Simulation summary

Task: estimate the HSE result for a Eu dopant on a Sr site (EuSr) (next to 2 Pd and 10 Sn) in PdSn3Sr2 (space group #69) (25% Eu).
Answer: DOS near EF (about ±0.4 eV) 0.374 states/eV per atom, electron spin polarization in an energy window around EF -0.32 %, net spin magnetisation per cell 7.123 μB and largest local magnetic moment (spin contribution) 7.016 μB

Q: What does r²SCAN give for a neutral Pd-on-Al antisite (PdAl) in Al3CuNiPdZr3 (space group #174) (27-atom cell)?
A: The mean outward NN displacement Δr around the defect is 0.005 Å and the maximum atomic displacement in the host lattice is 0.136 Å.

Q: What does BEEF-vdW give for a (110)-oriented film of Co2Ir3W (about 8 Å thick (on the ordered crystal's own axes), with Ru for the outermost Co) (remark: doubtful)?
A: The work function φ is 4.93 eV.

Q: What does SG4 give for Ta4Mo2Zn3Ga (space group Amm2)?
A: The heat of formation is -0.02 eV atom⁻¹.

Q: What does r²SCAN give for a neutral F vacancy in Cs2NaWF6 (space group Fm-3m) (30-atom cell) (remark: doubtful: the average over energy may be far from the value at the Fermi level itself, and can even change the other way)?
A: The DOS near EF (about ±0.4 eV) is 0.800 states/eV per atom.

Task: estimate the mBEEF result for AlNiS2 (space group #122).
Answer: magnetic moment per atom 0.25 μ_B/atom

Task: estimate the GGA-PBEsol result for a neutral Hf interstitial in Hf3Fe2In (space group P4/mmm) (24-atom cell).
Answer: maximum atomic displacement in the host lattice 0.742 Å

Q: What does BLYP give for a neutral Ca vacancy (VCa) (site 1 of 2) in ordered CaHf0.5Zr0.5Sb2 (space group #10) (32-atom cell)?
A: The DOS near EF (about ±0.4 eV) is 0.300 states/eV per atom.

Q: What does SevenNet-0 (machine-learned potential) give for the (010) surface of Sc4S5Se (space group C2/m) (3.7 Å film)?
A: The specific surface energy is 0.60 J/m^2.

Q: What does mBEEF give for a Mn dopant on a Co site (MnCo) in Co2HfSi2 (space group #139) (1 in 10) (remark: doubtful: it includes the strain energy of another functional's geometry)?
A: The energy of substitution is 1.08 eV.

Task: estimate the HSE result for a neutral Si vacancy (VSi) in Co5Si3 (space group #193) (32-atom cell).
Answer: DOS near EF (about ±0.4 eV) 0.152 states/eV per atom, electron spin polarization in an energy window around EF 26.57 %, net spin magnetisation per cell 26.04 μB and largest local magnetic moment (spin contribution) 1.931 μB

Task: estimate the GGA-PBEsol result for a (100) slab of AlNi4Zn (space group #12) (11.5 Å film).
Answer: specific surface energy 2.49 J/m^2

Task: estimate the r2SCAN+rVV10 result for a vanadium dopant on a Mn site in AlFeMnMo (space group #99) (1 in 8).
Answer: energy of substitution 0.23 eV

Task: estimate the r²SCAN result for a (100) slab of MgSe2 (space group #12) (9.2 Å film) (remark: doubtful).
Answer: specific surface energy 0.29 J/m^2

Task: estimate the HLE17 result for a neutral N vacancy (VN) in a sheet of CuC3NH4I (40-atom cell).
Answer: net spin magnetisation per cell 1 μB and largest local magnetic moment (spin contribution) 0.310 μB

Q: What does GGA-PBEsol give for a (110)-oriented film of AlLa3Zn2 (about 13 Å thick, with In for the outermost Al)?
A: The DOS near EF (about ±0.2 eV) is 0.871 states/eV per atom.

Task: estimate the SevenNet-0+D3(BJ) (machine-learned potential) result for Sn3Pt2S10 (space group C2/m) (remark: without LO-TO splitting).
Answer: top zone-centre optical mode 315 cm^-1

Q: What does HSE give for a Ga dopant on a Zn site (GaZn) (next to 4 S) in Cd4S5TeZn2 (space group #156) (1 in 6)?
A: The calculated largest energy gap near the Fermi level is 0.466 eV and the calculated highest occupied to lowest unoccupied eigenvalue gap is 0.000 eV.

Q: What does PET-OMAD-S (machine-learned potential) give for Mg3ZrAu2 (space group Pmc21) (remark: doubtful: it relaxed to a cell whose proportions differ from the given one's by over 8%; without LO-TO splitting)?
A: The top zone-centre optical mode is 283 cm^-1.

Task: estimate the GGA-PBEsol result for a (010) slab of ordered In0.5Ga1.5NAs (space group #8) (3.6 Å film).
Answer: CBM depth below vacuum 3.53 eV

Task: estimate the mBEEF result for a two-dimensional (2D) nanosheet of HSe2Ta (space group #160) (1 layer).
Answer: CBM depth below vacuum 3.83 eV

Task: estimate the r2SCAN+SOC result for Bi5Ca2In (space group #139).
Answer: DOS near EF (about ±0.4 eV) 0.496 states/eV per atom

Task: estimate the HISS result for Cu substituting for In in α′-Ag3In (space group Pm-3m) (1 in 8).
Answer: DOS near EF (about ±0.4 eV) 0.241 states/eV per atom

Q: What does r²SCAN give for an Y dopant on a Nb site (YNb) in Li3NbO4 (lithium orthoniobate) (space group #217) (1 in 4)?
A: The net spin magnetisation per cell is 2 μB and the largest local magnetic moment (spin contribution) is 0.490 μB.

Q: What does GGA-PBEsol give for a neutral Sn interstitial (Sn(i)) in ordered Sn0.4Si0.2Ge0.4 (space group #1) (30-atom cell)?
A: The maximum atomic displacement in the host lattice is 1.850 Å.

Q: What does r²SCAN give for a Sn dopant on a vanadium site (Sn(V)) in LiSe2V (space group #160) (1 in 7) (remark: doubtful: the cells may be in different spin or electronic states, so their differences needn't come from the stated change)?
A: The energy of substitution is 1.16 eV.

Q: What does GGA-PBEsol give for a (11-20) slab of Co3Fe3Mn (space group #160) (4.9 Å film) (remark: doubtful)?
A: The DOS near EF (about ±0.2 eV) is 1.157 states/eV per atom, the electron spin polarization in an energy window around EF is -43.86 % and the largest local magnetic moment (spin contribution) is 2.858 μB.

Q: What does PBEsol+DMFT give for VNi14Ge (space group P4/mmm)?
A: The largest persistent d-electron local moment in the paramagnet is 0.355 μB and the largest instantaneous d-electron local moment is 1.901 μB.

Q: What does GGA-PBEsol give for a neutral Te interstitial (Te(i)) in ordered Sr0.8Ca0.2Te (space group #139) (30-atom cell, from the pure elements)?
A: The formation energy is 1.95 eV.

Task: estimate the SOGGA result for the (10-10) surface of SrPb2Te3 (space group P-3m1) (11.9 Å film).
Answer: CBM depth below vacuum 3.99 eV

Task: estimate the HSE result for a Sb dopant on a S site (SbS) in zinc-blende mercury sulfide (1 in 16).
Answer: calculated highest occupied to lowest unoccupied eigenvalue gap 0.000 eV

Task: estimate the GGA-PBEsol result for a (11-20) slab of C2Hf2NTa (space group #156) (4.8 Å film).
Answer: specific surface energy 3.60 J/m^2